high quartz (silica) (+2% biaxial strain in the (0001) plane) was studied in PET-OMAD-S (machine-learned potential), where its ΔE vs. the undeformed cell equals 4.751 meV/atom and its mean in-plane stress σ∥ (positive = tensile) equals 2.734 GPa.